DFT results

According to PET-OMAD-S (machine-learned potential), CaPb₃ (Pm-3m) (remark: doubtful: the cell and its end members may not have kept one structure) has a ΔH_mix from the Fm-3m end members Ca and Pb of -368.5 meV atom⁻¹. According to PBE, CaPb (P4/mmm) (remark: doubtful: the cell and its end members may not have kept one structure) has a ΔH_mix from the Fm-3m end members Ca and Pb of -534.0 meV atom⁻¹.